Simulation summary

compound; case; theory; remark; isotropic ³³S hyperfine coupling a [MHz]; axial ³³S hyperfine coupling b (A∥ = a + 2b) [MHz]
wurtzite AlN; S_N-V_Al associate, charge -1, spin 1/2, about C1 symmetry, nucleus: S with 3 Al at 2.21 to 2.24 Å, part of the defect, 3.0 Å from the atom with the most spin; HSE; the isotropic part lacks core polarization; 24.3; 4.40
monoclinic HfO2; S_O-W_Hf associate, charge 0, spin 1, on the O site with 3 Hf at a mean 2.08 Å, about C1 symmetry, nucleus: S with 1 W at 2.28 Å and 2 Hf at 2.39 to 2.53 Å, part of the defect, 2.28 Å from the atom with the most spin; PBEsol on HSE06 geometries; the isotropic part lacks core polarization; -3.81; -1.43
monoclinic Ga2O3; Fe_Ga-S_O associate, charge +2, spin 5/2, on the O site with 3 Ga at a mean 1.91 Å and the Ga site with 6 O at a mean 2.00 Å, about C1 symmetry, nucleus: S with 1 O at 1.67 Å, 2 Ga at 2.25 to 2.37 Å and 1 Fe at 2.63 Å, part of the defect, 2.63 Å from the atom with the most spin; DD-PBE0 on HSE06 geometries; the isotropic part lacks core polarization; 12.5; 1.38